DFT results

| Compound | Case | Method | Remark | Result |
|---|---|---|---|---|
| wurtzite GaN | boron-on-gallium substitution neighboring a beryllium-on-gallium substitution, lowest-energy configuration for each charge state | HSE06 | the pair may not be bound; not checked against measurements | lowest diagonal component of the elastic dipole tensor in its principal axes, for charge state -1 and a Fermi level at the valence band edge (positive if it swells the crystal) -26.9 eV; P2 (principal elastic dipole components ordered P1 ≤ P2 ≤ P3, positive = expansive), q = -1, EF = E_VBM -25.8 eV; largest elastic dipole eigenvalue at charge -1, Fermi energy at the valence-band maximum (positive if the lattice expands) -22.0 eV |
| 3C-CSi | silver-on-silicon substitution, lowest-energy configuration for each charge state | r2SCAN | not checked against measurements | lowest diagonal component of the elastic dipole tensor in its principal axes, for charge state +1 and a Fermi level at the valence band edge (positive if it swells the crystal) 6.6 eV; P2 (principal elastic dipole components ordered P1 ≤ P2 ≤ P3, positive = expansive), q = +1, EF = E_VBM 13.8 eV; largest elastic dipole eigenvalue at charge +1, Fermi energy at the valence-band maximum (positive if the lattice expands) 13.8 eV |